HfFeSb (No. 216) / r2SCAN meta-GGA / mass per unit volume: 10.30 g cm⁻³ / formation energy ΔE_cp relative to the most competing phases: 82 meV/atom / E_coh: 4.86 eV/atom / N(E_F): 0.39 per eV per atom